Compound & Symmetry & System & Functional & Remark & Result \\
\hline
Er$_{2}$MoO$_{5}$ & P4$_{2}$/m & - & r2SCAN & - & enthalpy of formation -3.26 eV atom⁻¹ \\
In$_{2}$Hf$_{2}$(Se$_{2}$)(P$_{2}$Se$_{6}$)Se$_{4}$ & P-1 & - & r2SCAN & - & magnetic moment per atom 0.00 Bohr magnetons per atom \\
Pt$_{16}$B$_{15}$N$_{10}$ & P-4 & spin-paired calculation & r2SCAN & - & mean atomic volume 10.2 Å³/atom \\
MnSnVO$_{6}$ & P2/c & - & r2SCAN+U & the magnetic order is undecided & magnetic moment per atom 0.44 Bohr magnetons per atom \\
HgNi3O4 & P-3m1 & start: HSE06 & spin-polarised G0W0 from HSE06 & - & separation between the conduction band edge and the lowest unoccupied d level in G₀W₀ starting from HSE06 3.65 eV \\
CuCr$_{4}$VS$_{8}$(11-20) surface & P3m1 & - & r2SCAN & - & specific surface energy 1.01 J m⁻² \\
Mg$_{9}$V$_{16}$O$_{25}$ & C2/m & - & r2SCAN+U & - & maximum on-site magnetic moment 2.20 μB; magnetic polarization J 0.00 T; energy change from FM to the most stable non-FM ordering -275 meV per magnetic atom \\
Cu$_{3}$GeO$_{5}$ & P6$_{3}$/mmc & - & r2SCAN & - & magnetic moment per atom 0.33 Bohr magnetons per atom \\
Mn2VO6 & P42/mnm & - & r2SCAN+U & - & energy of the lowest non-altermagnetic order relative to the lowest altermagnetic order -16.7 meV per magnetic atom \\
Sr$_{3}$Tc$_{4}$O$_{12}$ & R-3m & double counting: following, bands: r2scan, kelvin: 600 & r2SCAN+DMFT at 600 K, paramagnetic & - & DMFT spectral gap in the paramagnetic state 0.0 eV; long-time local moment from DMFT 1.68 μB; instantaneous on-site magnetic moment m$_{inst}$ (DMFT) 2.27 μB \\
TlNiInI$_{6}$ & P312 & - & r2SCAN+U+rVV10 & - & maximum on-site magnetic moment 1.54 μB; magnetic polarization J 0.00 T; energy change from FM to the most stable non-FM ordering -2 meV per magnetic atom \\
TiRuO$_{4}$ & I4$_{1}$/a & - & r2SCAN+U & - & shear modulus μ 105 GPa; elastic modulus (E) 276 GPa \\
scandium monosilicide (ScSi) & Cmcm & - & r2SCAN & - & mean atomic volume 19.0 Å³/atom \\
SrCuIn$_{5}$ & P4mm & spin-paired calculation & r2SCAN & - & mean atomic volume 25.5 Å³/atom \\
ZrNb3Mn6Fe2 & P3m1 & (10-11) surface & r2SCAN & - & specific surface energy 2.38 J m⁻² \\
Rh$_{2}$WO$_{6}$ & P4$_{2}$/mnm & - & B3LYP & - & magnetic moment per atom 0.00 Bohr magnetons per atom \\
W4B & Pmmn & - & r2SCAN & - & ρ 18.11 g/cm^3; formation energy with respect to competing phases 13 meV per atom; cohesive energy (E$_{coh}$) 7.76 eV atom⁻¹; DOS at E$_{F}$ 0.35 per eV per atom \\
AlTiN & P3m1 & - & r2SCAN & - & mean atomic volume 12.2 Å³/atom \\
K2SnTe5 & I4/mcm & (101) surface & r2SCAN & may be polar & specific surface energy 0.33 J m⁻² \\
ZnCo3N4 & P-43m & - & r2SCAN & - & shear modulus μ 42 GPa; elastic modulus (E) 116 GPa \\
Cu$_{2}$Ge$_{2}$MoTe$_{5}$ & P-1 & - & r2SCAN+rVV10 & - & enthalpy of formation -0.08 eV atom⁻¹ \\
NaAg$_{2}$Cu$_{2}$Fe$_{5}$Se$_{10}$ & I-4 & - & r2SCAN+U & - & mean atomic volume 23.7 Å³/atom \\
LaHfNbO$_{5}$ & P2$_{1}$ & - & r2SCAN & - & ρ 7.70 g/cm^3; formation energy with respect to competing phases 33 meV per atom; cohesive energy (E$_{coh}$) 7.32 eV atom⁻¹ \\
SrFe$_{2}$O$_{5}$ & C2/m & - & r2SCAN+U & - & enthalpy of formation -1.82 eV atom⁻¹ \\